Calculated properties

At the transition-state theory on optB88-vdW//r²SCAN+rVV10 level, H2O adsorbed on a full inhibitor layer of pivalic acid (bound by tBuCOOH + OH* → C5H9O2* + H2O; 3.3 per nm²) on amorphous HfO₂ surface with an OH density of 6.7 nm⁻² (cell footprint 1.19 nm², gas pressure set to 10 Pa) (remark: r2SCAN+rVV10 missed its lab check on layers' densities and losses; includes a rearrangement of the surface; one patch of a glass that a learned potential made) shows a log10 of the equilibrium fractional coverage by the intact molecule, ignoring reactions (250 °C) of -4.5. According to transition-state theory on r²SCAN+rVV10, tricarbonyl(trimethylenemethane)ruthenium adsorbed on a full inhibitor layer of phenol (bound by phenol → C6H5O* + ½ H2; 2.5 per nm²), less one molecule per cell, on bare (0001) face of ruthenium (cell footprint 1.57 nm², gas pressure set to 10 Pa) (remark: not checked against measurements; with estimated vibrations) has a log10 of the equilibrium fractional coverage by the intact molecule, ignoring reactions (250 °C) of 0.0.